First-principles data

Task: estimate the r²SCAN result for Na on C's site in 4H-SiC (P63mc) (4H polytype, hexagonal (h) C site, charge +3, Na relaxed off the site, like an interstitial beside a vacancy).
Answer: distance from Na to C (the 3rd to 4th nearest C among the neighbors of Na and of its starting site) 2.46 Å, stretching force constant between Na and C (the 3rd to 4th nearest C among the neighbors of Na and of its starting site) 1.3 eV/Å², distance from Na to Si (the 4th nearest Si among the neighbors of Na and of its starting site) 3.11 Å and stretching force constant between Na and Si (the 4th nearest Si among the neighbors of Na and of its starting site) 0.8 eV/Å²